| Compound | System | Method | Remark | Result |
|---|---|---|---|---|
| Cu2O(100) with 5.6 bridging OH per nm² (a model of copper's native oxide), carrying the product of O-H* + Mo(NMe2)4 → O-Mo(NMe2)3* + HNMe2 | reaction Mo(NMe2)3* + H2 → MoH(NMe2)2* + HNMe2, 1.43 nm² supercell | r2SCAN+rVV10 | not checked against measurements; a structure isn't fully relaxed | reaction energy (from the separated reactants to the separated products) 0.87 eV; desorption energy of the gaseous product 0.97 eV |
| hydroxylated monoclinic HfO2(-111), with 2.3 terminal OH and 2.3 bridging OH per nm² | bis(ethylcyclopentadienyl)ruthenium adsorbed on a full inhibitor layer of aniline (bound by aniline + OH* → C6H6N* + H2O; 4.6 per nm²), 1.31 nm² cell | transition-state theory on optB88-vdW//r2SCAN+rVV10 | not checked against measurements; with estimated vibrations | log10 of the rate constant of molecular desorption in s⁻¹ (150 °C) 10.1; log10 of the rate constant of molecular desorption in s⁻¹ (250 °C) 11.7; log10 of the rate constant of molecular desorption in s⁻¹ (350 °C) 12.7 |
| amorphous MoO3 with an OH density of 4.1 nm⁻², as a model of native Mo oxide | tricarbonyl(trimethylenemethane)ruthenium adsorbed on a full inhibitor layer of butylphosphonic acid (bound by BuPO3H2 + OH* → PC4H10O3* + H2O; 3.4 per nm²), 1.46 nm² supercell | rev-vdW-DF2//r2SCAN+rVV10 | not checked against measurements; one patch of a glass that a learned potential made | molecular adsorption energy (negative if bound) -0.49 eV |
| bare TaN(100) (cubic, distorted) | reaction C4H10O3P* + H2O → BuPO3H2 + OH* at a full inhibitor layer of butylphosphonic acid (bound by BuPO3H2 → PC4H10O3* + ½ H2; 5.2 per nm²), 1.54 nm² supercell | optB88-vdW//r2SCAN+rVV10 | r2SCAN+rVV10 missed its lab check on layers' densities and losses; other bonds change too; the ideal slab's distortion is peculiar to this cell; the reference surface relaxed to a lower form | reaction energy (from the separated reactants to the adsorbed products) 0.07 eV |
| amorphous RuO2 film on Ru(0001) bearing 3.8 OH/nm² (model of the native oxide on Ru) | reaction Ru(chd)(CO)3 → Ru(chd)(CO)2* + CO (Ru(chd)(CO)3 = tricarbonyl(1,3-cyclohexadiene)ruthenium), 1.57 nm² supercell | r2SCAN+rVV10 | a structure isn't fully relaxed; one patch of a glass that a learned potential made; other bonds change too | Ru-O distance at the transition state (a bond that the reaction forms) 1.93 Å; Ru-C distance at the transition state (a bond that the reaction breaks) 3.06 Å; lower bound on the transition state's imaginary frequency 86 cm-1; zero-point correction to the transition-state energy (relative to the separated reactants) -0.01 eV |
| bare TiN(100) | Mo(CO)6 adsorbed on a full inhibitor layer of ethanol (bound by EtOH → C2H5O* + ½ H2; 6.7 per nm²), 1.78 nm² cell | r2SCAN+rVV10 | its electronic state is in doubt | shortest distance from the molecule's C to an inhibitor's H 2.79 Å; height of the precursor's Mo above the undisturbed layer's top heavy atom 4.1 Å; net Bader charge of the adsorbed molecule -0.01 e |
| AlN(0001), with NH2 on three in four of the top Al atoms and NH3 on the rest, carrying the product of RuCpEt(CO)2 → Ru(C5H5)Et(CO)* + CO | reaction Ru(C5H5)Et(CO)* + H2 → RuHEt(CO)* + CpH, 1.00 nm² supercell | r2SCAN+rVV10 | the polar slab has an unscreened field; the precursor's own reaction is doubtful | length of the new Ru-H bond in the product 1.59 Å |
| molybdenum (110) surface with an ordered (2×1) oxygen adlayer in three-fold hollows at half-monolayer coverage | reaction MoO2Cl2 → MoOCl2* + O* at a full inhibitor layer of aniline (bound by aniline → C6H6N* + ½ H2; 3.9 per nm²), 1.82 nm² supercell | optB88-vdW//r2SCAN+rVV10 | not checked against measurements; the top may be a constrained point on the way into the layer | transition-state energy (relative to the separated reactants) 0.49 eV; shift of the transition-state energy by the inhibitor (inhibited less uninhibited surface, each at its best site) 2.37 eV |
| a-SiO2 with a surface OH coverage of 4.1 per nm² | reaction O-H* + Ru(acac)3 → O-Ru(acac)2* + Hacac (Ru(acac)3 = tris(acetylacetonato)ruthenium) at a full inhibitor layer of bis(dimethylamino)dimethylsilane (bound by SiMe2(NMe2)2 + H* → SiC4H12N* + C2H7N; 2.1 per nm²), less one molecule per cell,, cell footprint 1.45 nm², gas pressure set to 10 Pa | transition-state theory on r2SCAN+rVV10 | not checked against measurements; one patch of a glass that a learned potential made; the reference layer relaxed to a lower form; the slab has a lower form; with estimated vibrations | log10 of the rate constant of desorption of the gaseous product in s⁻¹ (250 °C) 8.4; log10 of the reaction probability per collision (250 °C) -10.7 |
| clean Ru(0001) surface | bis(ethylcyclopentadienyl)ruthenium adsorbed on a full inhibitor layer of 1-octanethiol (bound by OctSH → C8H17S* + ½ H2; 5.7 per nm²), less one molecule per cell,, 1.57 nm² supercell | transition-state theory on optB88-vdW//r2SCAN+rVV10 | not checked against measurements; the reference layer relaxed to a lower form; with estimated vibrations | log10 of the rate constant of molecular desorption in s⁻¹ (150 °C) 10.7; log10 of the rate constant of molecular desorption in s⁻¹ (250 °C) 12.2 |
| hydroxylated hexagonal La2O3(0001) slab with a surface OH concentration of 10.0 nm⁻² | reaction O-H* + RuO4 → O-RuO3(OH)*, cell footprint 1.20 nm², gas pressure set to 10 Pa | transition-state theory on optB88-vdW//r2SCAN+rVV10 | r2SCAN+rVV10 missed its lab check on sticking probabilities; an electron probably moves on adsorption; its electronic state is in doubt; the product can fall back, so it assumes a further step that takes 1 s; the slab has a lower form; the surface has many forms, and lower ones may exist; with estimated vibrations | log10 of the net rate per site in s⁻¹, ignoring competing reactions (150 °C) -7.0; log10 of the net rate per site in s⁻¹, ignoring competing reactions (250 °C) -8.2; log10 of the net rate per site in s⁻¹, ignoring competing reactions (350 °C) -9.1; log10 of the net rate per site in s⁻¹, ignoring competing reactions (450 °C) -9.7 |
| clean W(110) surface | reaction C8H17S* → C8H17* + S* at a full inhibitor layer of 1-octanethiol (bound by OctSH → C8H17S* + ½ H2; 6.1 per nm²), 1.48 nm² supercell | transition-state theory on r2SCAN+rVV10 | this method missed its lab check on layers' densities and losses; the product can fall back, so it assumes a further step that takes 1 s; the products may lie far above their lowest places; with estimated vibrations | log10 of the net rate per site in s⁻¹, ignoring competing reactions (150 °C) -3.0; log10 of the net rate per site in s⁻¹, ignoring competing reactions (250 °C) -2.5; log10 of the net rate per site in s⁻¹, ignoring competing reactions (350 °C) -2.2; log10 of the net rate per site in s⁻¹, ignoring competing reactions (450 °C) -1.9 |